First-principles data

PdNi2 [P-3m1, no. 164], -1% uniaxial strain along [0001]; DFT-PBEsol; strain averaged over the two transverse directions 0.271 %